With PBEsol, we obtain for intermetallic BaCu2Zn [No. 166] a mass per unit volume of 6.36 g cm⁻³ and a DOS(E_F) of 0.63 per eV per atom.

Calculations on Li10B8C [No. 187] with r2SCAN yield a mass per unit volume of 1.47 g cm⁻³, an energy above the convex hull of competing phases of 49 meV per atom, a cohesive energy of 4.04 eV per atom and a DOS(E_F) of 0.15 per eV per atom.

With r2SCAN+rVV10, we obtain for LaTaO4 [Cmc21] a mass per unit volume of 7.86 g cm⁻³, an energy above the convex hull of competing phases of -49 meV per atom and a cohesive energy of 7.56 eV per atom.

With r2SCAN, we obtain for sodium triniobate [No. 8] a mass per unit volume of 4.46 g cm⁻³, an energy above the convex hull of competing phases of 36 meV per atom and a cohesive energy of 6.40 eV per atom.

With r2SCAN+rVV10, we obtain for CsI3 [Pnma] a mass per unit volume of 4.59 g cm⁻³ and a cohesive energy of 2.24 eV per atom. Experiment gives CsI3 (Pnma) a density of 4.47 g/cm³.

Calculations on titanium osmium phosphide (TiOsP) [No. 189] with r2SCAN yield a mass per unit volume of 10.77 g cm⁻³, an energy above the convex hull of competing phases of 19 meV per atom, a cohesive energy of 6.31 eV per atom and a DOS(E_F) of 0.80 per eV per atom.

Calculations on Ga2I3 [R-3] with r2SCAN+rVV10 yield a mass per unit volume of 4.10 g cm⁻³ and a cohesive energy of 2.48 eV per atom.

With r2SCAN+rVV10, we obtain for Zn2PoO3Cl2 [No. 62] a mass per unit volume of 5.45 g cm⁻³, an energy above the convex hull of competing phases of 51 meV per atom and a cohesive energy of 3.46 eV per atom.

Calculations on lead bismuth sulfide (PbBi2S4) [No. 62] with r2SCAN+rVV10 yield a mass per unit volume of 7.15 g cm⁻³, an energy above the convex hull of competing phases of -3 meV per atom and a cohesive energy of 3.45 eV per atom. As measured, it has a density of 7.04 g/cm³ (galenabismuthite, 298 K, specific gravity).

With PBEsol, we obtain for Na7Pd4As [P3m1] a mass per unit volume of 3.74 g cm⁻³ and a DOS(E_F) of 0.48 per eV per atom.

Calculations on barium tin sulfide (BaSn2S5) [No. 227] with r2SCAN+rVV10 yield a mass per unit volume of 3.82 g cm⁻³, an energy above the convex hull of competing phases of 78 meV per atom and a cohesive energy of 4.04 eV per atom. Experiment gives BaSn2S5 (orthorhombic) a density of 4.407 g/cm³ (single crystal, X-ray diffraction).

Calculations on Cs2GeI4 [I4/mmm] with r2SCAN+rVV10 yield a mass per unit volume of 4.36 g cm⁻³ and a cohesive energy of 2.80 eV per atom.

Calculations on indium selenide (In4Se5) [No. 6] with r2SCAN yield a mass per unit volume of 4.96 g cm⁻³ and a cohesive energy of 3.05 eV per atom.

Calculations on Sr2Ca2SnS5 [C2] with r2SCAN yield a mass per unit volume of 3.48 g cm⁻³, an energy above the convex hull of competing phases of 42 meV per atom and a cohesive energy of 4.61 eV per atom.

With r2SCAN, we obtain for strontium rhodium germanide (Sr2RhGe) [No. 129] a mass per unit volume of 4.47 g cm⁻³, a cohesive energy of 3.79 eV per atom and a DOS(E_F) of 0.76 per eV per atom.

With r2SCAN, we obtain for lithium zinc aluminum oxide (Li2ZnAl2O5) [No. 4] a mass per unit volume of 3.41 g cm⁻³, an energy above the convex hull of competing phases of 26 meV per atom and a cohesive energy of 5.28 eV per atom.

Calculations on zinc polonide [No. 186] with r2SCAN+rVV10 yield a mass per unit volume of 7.33 g cm⁻³, an energy above the convex hull of competing phases of 7 meV per atom and a cohesive energy of 2.33 eV per atom. In the lab, ZnPo (sphalerite, F-43m) shows a density of 7.2 g/cm³.

With r2SCAN, we obtain for intermetallic SrNi4Sn2 [No. 140] a mass per unit volume of 7.84 g cm⁻³, an energy above the convex hull of competing phases of 17 meV per atom, a cohesive energy of 4.13 eV per atom and a DOS(E_F) of 0.66 per eV per atom.

With r2SCAN, we obtain for RbSn3SbTe5 [Cm] a mass per unit volume of 5.50 g cm⁻³, an energy above the convex hull of competing phases of 54 meV per atom and a cohesive energy of 2.80 eV per atom.

Calculations on HgCdSiTe4 [No. 82] with r2SCAN+rVV10 yield a mass per unit volume of 6.28 g cm⁻³, an energy above the convex hull of competing phases of 0 meV per atom and a cohesive energy of 2.65 eV per atom.

Calculations on zirconium nickel phosphide (Zr2NiP2) [No. 194] with r2SCAN yield a mass per unit volume of 6.27 g cm⁻³, an energy above the convex hull of competing phases of -45 meV per atom, a cohesive energy of 5.98 eV per atom and a DOS(E_F) of 0.15 per eV per atom.

With r2SCAN+rVV10, we obtain for potassium sodium aluminum fluoride (KNa2AlF6) [No. 225] a mass per unit volume of 2.54 g cm⁻³, an energy above the convex hull of competing phases of 222 meV per atom and a cohesive energy of 4.48 eV per atom.

Calculations on rubidium iridium indium hydride (Rb2IrInH6) [No. 225] with r2SCAN+rVV10 yield a mass per unit volume of 5.55 g cm⁻³, an energy above the convex hull of competing phases of 80 meV per atom and a cohesive energy of 2.87 eV per atom.

With r2SCAN+rVV10, we obtain for HgZn(CN)2I [No. 8] a mass per unit volume of 3.74 g cm⁻³ and a cohesive energy of 4.01 eV per atom.

Calculations on Na2BaHgSb2 [P3m1] with r2SCAN yield a mass per unit volume of 5.78 g cm⁻³, an energy above the convex hull of competing phases of -7 meV per atom, a cohesive energy of 2.34 eV per atom and a DOS(E_F) of 0.03 per eV per atom.

Calculations on BaI4 [Cm] with r2SCAN yield a mass per unit volume of 4.50 g cm⁻³, an energy above the convex hull of competing phases of 21 meV per atom and a cohesive energy of 2.65 eV per atom.

Calculations on Sn2SeS [Pmn21] with rev-vdW-DF2 yield a mass per unit volume of 5.57 g cm⁻³ and an energy above the convex hull of competing phases of 6 meV per atom.

Calculations on palladium tin sulfide (PdSnS) [No. 198] with r2SCAN+rVV10 yield a mass per unit volume of 7.36 g cm⁻³, an energy above the convex hull of competing phases of -27 meV per atom and a cohesive energy of 4.23 eV per atom.

Calculations on KNaTa2O6 [R3] with r2SCAN yield a mass per unit volume of 6.91 g cm⁻³, an energy above the convex hull of competing phases of 14 meV per atom and a cohesive energy of 6.39 eV per atom.

Calculations on K2GaAlTe4 [P42/mcm] with r2SCAN+rVV10 yield a mass per unit volume of 4.50 g cm⁻³, an energy above the convex hull of competing phases of 0 meV per atom and a cohesive energy of 3.23 eV per atom.

Calculations on Ba2AsCl [No. 166] with r2SCAN+rVV10 yield a mass per unit volume of 4.45 g cm⁻³, an energy above the convex hull of competing phases of -17 meV per atom and a cohesive energy of 4.24 eV per atom.

Calculations on indium zirconium bromide (In2ZrBr6) [No. 128] with r2SCAN+rVV10 yield a mass per unit volume of 4.70 g cm⁻³, an energy above the convex hull of competing phases of 5 meV per atom and a cohesive energy of 3.48 eV per atom.